r2SCAN gives LiAg11Au4 (111) in I4/mmm, tetragonal a work function of 4.48 eV. r2SCAN gives ordered Mg0.75Hg0.25 (221) in Pm-3m, cubic a work function of 3.84 eV. r2SCAN predicts that Tc3N2 (10-17) in R-3m, rhombohedral has a work function of 4.63 eV. r2SCAN predicts that NbMo (211) in Pm-3m, cubic has a work function of 3.87 eV. r2SCAN predicts that the (001) surface of ScHf4N4 in I4/m has a work function of 2.54 eV. r2SCAN predicts that TiIr2Zn (110) in Fm-3m, cubic has a work function of 4.75 eV. r2SCAN+rVV10 gives Pd2Pt (012) in Immm, orthorhombic a work function of 5.34 eV. r2SCAN gives B2 MnNi (110) a work function of 4.59 eV. r2SCAN+D4 gives the (0001) surface of Hf3C2 in P-3m1 a work function of 4.75 eV. r2SCAN predicts that the (110) surface of NbB12 in Fm-3m has a work function of 4.37 eV. r2SCAN+rVV10 gives Li2Sr3Ge3 (110) in Cmcm, orthorhombic a work function of 2.57 eV. r2SCAN+rVV10 predicts that the (041) surface of NbTe5 in Cmcm has a work function of 4.44 eV.